r2SCAN + SOC run on Pb4MgTiNb2O12 (No. 25) finished: spin splitting of the valence band = 14 meV, valence-band spin-splitting constant = 0.42 eV Å, CB spin splitting = 0.00 meV
HSE06 run on Zn2CrF6 (P21/c) finished: calculated VBM–CBM gap = 2.56 eV
r2SCAN run on BaY(PO4)2 (No. 12) finished: Bader volume averaged over Ba sites = 24.5 Å^3, Bader volume averaged over Y sites = 12.7 Å^3, Bader volume averaged over P sites = 2.8 Å^3, Bader volume averaged over O sites = 17.5 Å^3
r2SCAN run on Sr3Ru4Ga4 (No. 217) finished: reflectance at 450 nm = 38 %, reflectance at 550 nm = 51 %, reflectance at 633 nm = 61 %, reflectance at 650 nm = 62 %
r2SCAN run on CaTcO4 (No. 88) finished: closest Tc–O contact distance = 1.77 Å, closest Ca–O contact distance = 2.41 Å
r2SCAN+rVV10 run on Cs3SrPb2Cl9 (P-3m1) finished: E_form = -2.09 eV/atom
r2SCAN shifted to the HSE06 gap run on AmTiO3Cl (No. 12) finished: refractive index at 589 nm at 37° to the c axis = 2.07, 589 nm refractive index along an indicatrix axis inclined at 21° to a = 2.15, refractive index along the b axis at 589 nm = 2.20
r2SCAN+rVV10 run on CaGaSb (No. 63) finished: Re εr at 633 nm wavelength = 19, imaginary part of the dielectric function at 633 nm = 7.4
r2SCAN run on Na3LiNp2S6 (C2/m) finished: hole effective mass along the b axis = 7.3 mₑ, hole effective mass along a direction 5° from [10−1] = 17 mₑ, hole effective mass along a direction 4° from [101] = 29 mₑ
HSE06 run on ZrRuIr2 (No. 123) finished: calculated VBM–CBM gap = 0.00 eV
r2SCAN run on Ca2Pd5Zn2In (P4/mbm) finished: ωp = 4.10 eV, root mean square (RMS) electron velocity on the Fermi surface = 6.22 ×10⁵ m/s, ρλ = 19.5 ×10⁻¹⁶ Ω m², minimum plasma frequency = 3.37 eV, largest principal value of ωp = 5.26 eV, best-axis ρλ = 13.1 ×10⁻¹⁶ Ω m²
r2SCAN+rVV10 shifted to the HSE06 gap run on FrRuCl6 (R-3m) finished: index of refraction at 589 nm for light polarized perpendicular to the c-axis = 3.44, refractive index at 589 nm for light polarized along c = 2.93
r2SCAN+rVV10 run on C15H10ClFO (No. 2) finished: chlorine 3p occupation number per atom = 5.1, Cl 3p-band center vs. VBM (occupied states) = -3.28 eV, fluorine 2p occupation number per atom = 5.3, F 2p-band center vs. VBM (occupied states) = -6.06 eV
r2SCAN run on LaMgFe4 (No. 216) finished: V/N = 16.3 Å3/atom
r2SCAN+rVV10 run on BaSr2MnSe4 (No. 63) finished: single-crystal elastic constant C44 = 10.6 GPa, single-crystal elastic constant C55 = 24.0 GPa, single-crystal elastic constant C66 = 32.4 GPa
r2SCAN run on Ce3Ni6Si2 (No. 229) finished: Bader volume averaged over Ce sites = 19.7 Å^3, Bader volume averaged over Ni sites = 12.8 Å^3, Bader volume averaged over Si sites = 16.2 Å^3
r2SCAN run on SrYNi2P2 (No. 194) finished: yttrium 4d occupation number per atom = 2.1, nickel 3d occupation number per atom = 9.0, nickel 3d band centre (filled states only, Fermi level at zero) = -1.82 eV, phosphorus 3p occupation number per atom = 4.2, phosphorus 3p band centre (filled states only, Fermi level at zero) = -3.58 eV
r2SCAN run on FeSbTe (P21/c) finished: principal EFG component Vzz at the Fe site = -8.30 ×10²¹ V/m², quadrupole asymmetry parameter for iron = 0.58, principal EFG component Vzz at the Sb site = 28.8 ×10²¹ V/m², quadrupole asymmetry parameter for antimony = 0.59, magnitude of CQ(Sb) = 378 MHz, Sb NQR frequency ν_NQR (highest line) = 107 MHz
r2SCAN+U run on perovskite Mn2FeSbO6 finished: elastic shear modulus = 85.8 GPa, modulus of elasticity in tension = 223 GPa, Poisson ratio = 0.30, density = 5.88 g/cm^3, bulk modulus = 185 GPa, A^U = 0.04 [lab value: Mn2FeSbO6 (ilmenite type, R-3): density 5.63 g/cm³]
r2SCAN run on TiVW2 (Immm) finished: V/N = 15.4 Å3/atom
r2SCAN run on CrRhPt2 (No. 123) finished: ε2 at 3 eV excluding the intraband (Drude) term = 19, ε2 at 5 eV excluding the intraband (Drude) term = 5.7
r2SCAN+rVV10 run on Mg(AsF6)2 (P-1) finished: pressure derivative of the band gap = 39.4 meV/GPa, calculated dE_g/d ln V = -0.99 eV, calculated direct-gap volume deformation potential aV = -0.99 eV, bulk modulus = 25.0 GPa
r2SCAN run on Sc2NbCu (No. 123) finished: principal EFG component Vzz at the Sc site = -1.45 ×10²¹ V/m², quadrupole asymmetry parameter for scandium = 0.00, magnitude of CQ(Sc) = 7.69 MHz, Sc NQR frequency ν_NQR (highest line) = 1.65 MHz, principal EFG component Vzz at the Nb site = 1.35 ×10²¹ V/m², quadrupole asymmetry parameter for niobium = 0.00
r2SCAN shifted to the HSE06 gap run on Pb4LuSb3O13 (No. 160) finished: calculated absorption edge offset above Eg = 0.59 eV, absorption threshold for vertical transitions at α = 10 μm⁻¹ = 4.17 eV, direct optical absorption coefficient α at λ = 589 nm = 0.00 per μm, ideal solar conversion efficiency of a 0.5 micron thick PV cell without phonon-assisted absorption = 2.8 %
r2SCAN run on Ba2Pd3Al9 (No. 15) finished: D(EF) = 0.22 per eV per atom
r2SCAN+rVV10 run on Au2BiSb3 (R-3) finished: N(EF) including spin-orbit coupling = 0.45 per eV per atom
HSE06 run on AsTe2 (No. 4) finished: calculated minimum direct energy gap = 0.51 eV, calculated band gap with SOC = 0.27 eV, calculated minimum direct band gap with spin-orbit coupling = 0.36 eV
r2SCAN + SOC run on C11H18F3NO3 (No. 11) finished: spin splitting of the valence band = 0.00 meV, valence-band spin-splitting constant = 0.00 eV Å, CB spin splitting = 0.00 meV, conduction band spin splitting parameter αc = 0.00 eV Å
r2SCAN run on MgCr2HfS6 (No. 146) finished: magnetic moment = 0.60 μ_B/atom
r2SCAN run on LaScNi2Sn2 (P-3m1) finished: mean atoms-in-molecules (AIM) charge on La = 1.51 e, mean atoms-in-molecules (AIM) charge on Sc = 1.53 e, mean atoms-in-molecules (AIM) charge on Ni = -0.77 e, mean atoms-in-molecules (AIM) charge on Sn = -0.75 e
r2SCAN run on V4PtGa (No. 36) finished: V/N = 13.7 Å3/atom
r2SCAN+rVV10 run on La6As3PS2 (C2/m) finished: ρλ along the worst axis = 26.7 ×10⁻¹⁶ Ω m²